orthorhombic In2Ga3Sb2As3 (space group Imm2)
functional: r2SCAN
remark: without LO-TO splitting
top zone-centre optical mode: 248 cm-1

tetragonal MgNb2Ti (space group P4/mmm)
functional: HISS+SOC
remark: without LO-TO splitting
top zone-centre optical mode: 269 cm-1